DFT results

We ran WC on In substituting for Sn in Na6Sn2S7 (C2/c) (1 in 4) and found that its M_tot per cell is 0.985 Bohr magnetons and its largest on-site spin moment is 0.140 Bohr magnetons.
When W substituting for Nb in Li2TaNbO6 (R3) (1 in 4) is calculated with GGA-PBEsol (remark: doubtful), the M_tot per cell is 0.333 Bohr magnetons and the largest on-site spin moment is 0.168 Bohr magnetons.